Within r²SCAN+rVV10, CdCu$_{2}$SSe$_{3}$Sn (No. 8) is found to have a calculated band gap of 0.1 eV.
Within HSE06, F$_{8}$Li$_{2}$Zn$_{3}$ (No. 212) is found to have a calculated band gap of 7.1 eV.
Cs2Bi2ZnS5 (Pnma) was studied in DD-RSH-CAM with spin-orbit coupling, where its calculated band gap equals 2.1 eV.
Within HSE06, guanidinium hexafluorosilicate (No. 12) is found to have a calculated band gap of 6.8 eV.
Within r²SCAN, Mn2SiO4 (I-42d) is found to have a calculated band gap of 2.4 eV.
Within HSE06, MgRh$_{2}$S$_{4}$ (No. 227) is found to have a calculated band gap of 2.2 eV.
Within HSE06, GeSTe (No. 14) is found to have a calculated band gap of 2.0 eV.
Within GW (G0W0 from r²SCAN), magnesium cyanamide (No. 166) is found to have a calculated band gap of 6.8 eV.